With r²SCAN+D3(BJ)-ATM, we obtain for Zr4Au4Al3Ga [No. 215] a highest Γ-point phonon frequency of the simulation cell of 302.5 cm-1 and an excess enthalpy over a mechanical mixture of F-43m ZrAuGa and F-43m ZrAuAl of -0.280 meV per atom.
With r2SCAN meta-GGA, we obtain for the (100) surface of ZrCu2Si2 [I4/mmm] (7.4 Å film) a theoretical energy gap of 0.00 eV.
Calculations on Pd6Cu5Ge [No. 65] with DFT (PBEsol) yield an elastic Debye temperature θD of 292.5 K.
Calculations on TiVO4 [No. 44] with PBEsol+DMFT yield a theoretical energy gap of 0.00 eV.
Calculations on a substitutional magnesium impurity at the zinc site (Mg_Zn) in ZrAgZn2 [No. 225] (1 of 16 replaced) with DFT (PBEsol) yield a ΔE_sub of 0.47 eV.
Calculations on a substitutional selenium impurity at the arsenic site (Se_As) (site 3 of 3) in Ga5AlAs3Sb3 [No. 8] (1 of 9 replaced) with r²SCAN+SOC (remark: doubtful: it includes the strain energy of another functional's geometry) yield a ΔE_sub of 0.52 eV.
With DFT (PBEsol), we obtain for AgBS2 (0 0 1) [No. 15] (slab thickness = 9.2 Å) an electron affinity of 4.26 eV.
With r2SCAN meta-GGA, we obtain for a neutral lanthanum interstitial (La_i) in La8P3NTe4 [No. 166] (32 atoms per supercell) a density of electronic states g(E) within roughly 0.4 eV on either side of the Fermi level of 0.397 states/eV per atom.